Computed values

Q: What does GGA-PBEsol give for hexagonal Sr2NiAuP2 in P-6m2?
A: The stiffness matrix element C33 is 104.3 GPa, the stiffness matrix element C44 is 36.66 GPa, the Poisson's ratio (Voigt–Reuss–Hill average) is 0.282, the speed of sound (longitudinal, polycrystalline) is 4.527 km s⁻¹, the vt (polycrystal) is 2.496 km s⁻¹ and the θD from elastic constants is 299.9 K.

Q: What does PET-OMat-S (machine-learned potential) give for tetragonal CaMgGa3 in I-4m2?
A: The bulk modulus K is 48 GPa.